{"compound": "gas-phase ion-pair formation e⁻ + YMe2(OH) → YMe(OH)⁺ + CH3⁻ + e⁻", "method": "B2GP-PLYP-D3(BJ)//ωB97X-D3(BJ)", "remark": "not checked against measurements", "0 K thermochemical limit for the reaction [eV]": 8.44}
{"compound": "GaN (wurtzite), In content 16.7% of cation sites", "system": "(0001) film at -3% biaxial strain, one quasi-random Ga40In8N48 cell", "method": "DFT-PBEsol", "remark": "the same calculation in r2SCAN+rVV10 missed its lab check", "high-frequency dielectric constant perpendicular to the c axis": 6.04, "optical dielectric constant along the c-axis": 6.50}
{"compound": "gas-phase dissociative electron attachment e⁻ + AuCl(CNMe) → Au(CNMe) + Cl⁻", "system": "CNMe: methyl isocyanide", "method": "ωB97M-V//ωB97X-D3(BJ)", "remark": "not checked against measurements", "0 K thermochemical limit for the reaction [eV]": 1.21}
{"compound": "α-quartz silica", "space_group": "P3221, no. 154", "system": "germanium–nitrogen defect pair (GeSi–NO), charge 0, C1 symmetry, atom: the defect's N, with 1 Si and 1 Ge as neighbours", "method": "DFT (r2SCAN)", "Einstein frequency along the stiffest axis (all other atoms fixed) [1/cm]": 905, "Einstein wavenumber along the intermediate principal axis (all other atoms fixed) [1/cm]": 455, "single-atom vibrational frequency in the softest direction with all other atoms frozen [1/cm]": 275}
{"compound": "dissociation of CHNH2* into CNH2* and H* on Si-terminated hexagonal MoSi2(10-11)", "method": "rev-vdW-DF2", "stretched C-H bond length in the TS geometry (bond breaking) [Å]": 1.57, "imaginary frequency of the transition state (magnitude, rigid slab) [1/cm]": 624, "q_ads(TS), net Bader charge [e]": -0.77, "ZPE correction to Ea,fwd [eV]": -0.18}
{"compound": "Mo (molybdenum)", "space_group": "Im-3m, no. 229", "system": "hop of a single Hf impurity into an adjacent Mo vacancy, 2.73 Å jump with fractional vector 0.5, 0.5, 0.5", "method": "RPBE", "remark": "not checked against measurements", "migration barrier [eV]": 0.92}
{"compound": "SiI3OC(CH3)(CHC(CH3)(O))* → acac* + SiI3* on the Si-terminated (011) surface of MnP-type RhSi (b < a < c)", "system": "acac: acetylacetonate", "method": "optB88-vdW//rev-vdW-DF2", "remark": "the same calculation in rev-vdW-DF2 missed its lab check; a lower, chelated state may have been missed; only an estimate, as no saddle converged; a reactant or product has no intact minimum; further bonds break past the saddle", "activation energy from the adsorbed reactant [eV]": 0.55}
{"compound": "alpha-Al2O3", "space_group": "R-3c", "system": "Sb on Al's site, charge -2, Sb relaxed off the site, no free-carrier scattering, 1e20 defects/cm³", "method": "PBEsol (partly with r2SCAN force constants) + T-matrix and Boltzmann transport", "remark": "the same calculation in r2SCAN missed its lab check on dopants that give free carriers; the defect's scattering is probably a little low; the change in the bonds probably reaches beyond the atoms calculated", "mode-averaged phonon-defect scattering rate at ν = 2 THz [ns⁻¹]": 4.7, "mode-averaged phonon-defect scattering rate at ν = 3 THz [ns⁻¹]": 62, "mode-averaged phonon-defect scattering rate at ν = 4 THz [ns⁻¹]": 520, "mode-averaged phonon-defect scattering rate at ν = 6 THz [ns⁻¹]": 280, "mode-averaged phonon-defect scattering rate at ν = 8 THz [ns⁻¹]": 240, "mode-averaged phonon-defect scattering rate at ν = 12 THz [ns⁻¹]": 280}